First-principles data

Lu$_{9}$Zr$_{10}$N$_{20}$ (R$\bar{3}$m) by DFT (r2SCAN) -> density 9.31 g/cm³, cohesive energy 6.85 eV/atom, states at Fermi level 0.246 per eV per atom
TaW$_{4}$ (I4/m) by DFT (r2SCAN) -> net moment 0.00 μB per atom
Ni2SnSb (Pmma), (011) surface by DFT (r2SCAN) (remark: on (011), next to Ni) -> barrier to splitting adsorbed H2 in r2SCAN 0.02 eV
Mg$_{2}$AgIn (P4/mmm) by DFT (r2SCAN) -> shear modulus 14 GPa, Young's modulus 38 GPa
Pd$_{5}$Se$_{2}$ (C2/c) by DFT (r2SCAN) -> bulk modulus 128 GPa
Ba3O2Te (Immm), (011) surface by DFT (r2SCAN) (remark: on (011), nearest to Ba and O) -> barrier to splitting adsorbed H2 in r2SCAN 0.07 eV, transition-state energy for splitting H2 in r2SCAN -0.03 eV
NaSbN2 (Pna21) by r²SCAN+rVV10 -> volume 15.4 Å³ per atom
Fe$_{3}$B$_{4}$ (Immm) by DFT (r2SCAN) -> bulk modulus 265 GPa
AgBiS$_{2}$ (Fd$\bar{3}$m) by r²SCAN+rVV10 -> shear modulus 20 GPa, Young's modulus 56 GPa
Tl$_{4}$Hf$_{3}$O$_{12}$ (P$\bar{1}$) by DFT (PBEsol) -> density 10.28 g/cm³, energy above competing phases 73 meV/atom
Rb6OSeF2 (R-3), (10-14) surface by the study of a molecule's splitting in DFT (r²SCAN, on a path from the gas that only a learned potential relaxed) (remark: on (10−14)) -> barrier to splitting gaseous H2 in r2SCAN 0 eV
(100) half-Heusler TaFeSb surface, no spin by DFT (r2SCAN) -> surface energy 2.57 J/m²
(120) InNHF surface (Pmn2$_{1}$) by HSE06, as a correction to r²SCAN+rVV10 (remark: a learned potential puts a cut that couldn't be used 0.19 J/m² lower) -> ionisation energy by HSE06 7.09 eV, electron affinity by HSE06 at the most stable face 4.66 eV
AgCu$_{2}$VO$_{4}$ (C2/c) by DFT (r2SCAN) -> energy of formation -1.35 eV per atom
Rh3In5AlTe (Fmm2), (131) surface by DFT (PBEsol) -> surface energy 1.09 J/m²
Fe$_{7}$Pd$_{6}$ (Pbam) by DFT (r2SCAN) -> energy of formation -0.05 eV per atom